Mg-doped anatase TiO2 with 1 Mg substituting for Ti and 1 oxygen vacancy per 8 formula units, stress-free, lowest-energy arrangement identified
functional: HSE06 on r²SCAN+rVV10 geometries
remark: the same calculation in r2SCAN+rVV10 missed its lab check; the anatase cell is probably only metastable; these methods wrongly put other TiO2 phases below rutile
total-energy difference (this phase minus rutile): -92.2 meV per formula unit